Q: What does r²SCAN ΔSCF on r²SCAN+rVV10 geometries give for a C atom (in C6H17HfN2S; bonded to 2 H, N and C; one of 2 alike) of the adsorbed product of the step O-Hf(NEtMe)3* + H2S → O-Hf(NEtMe)2(SH)* + HNEtMe (earlier: Hf(NEtMe)4 binds at O-H and loses NEtMe as HNEtMe) on α-cristobalite SiO2(101) with 4.9 single silanols per nm² (coverage 0.61 per nm²) (remark: not checked against measurements; the product may have lower forms)?
A: The XPS chemical shift of C 1s vs. C bonded to 2 H, N and C in Hf(NEtMe)4(g) is -0.27 eV, the initial-state part of the C 1s binding-energy shift relative to C bonded to 2 H, N and C in gaseous Hf(NEtMe)4 is 0.35 eV and the core-hole screening contribution to the C 1s BE shift, referenced to C bonded to 2 H, N and C in gaseous tetrakis(ethylmethylamino)hafnium is -0.62 eV.

Task: estimate the HSE06 ΔSCF on r²SCAN+rVV10 geometries result for a C atom (in C8H19N2OW; bonded to 3 H and C; one of 6 alike) of the adsorbed product of the step O-W(NtBu)2(NMe2)* + H2O → O-W(NtBu)2(OH)* + HNMe2 (earlier: W(NtBu)2(NMe2)2 binds at O-H and loses NMe2 as HNMe2) on hydroxyl-covered monoclinic HfO$_{2}$($\bar{1}$11) with OH densities of 2.3 nm⁻² (terminal) and 2.3 nm⁻² (bridging) (coverage 0.76 per nm²) (remark: not checked against measurements; the product may have lower forms).
Answer: core-level C 1s binding-energy shift (relative to C bonded to 3 H and C in gaseous W(NtBu)2(NMe2)2) -0.04 eV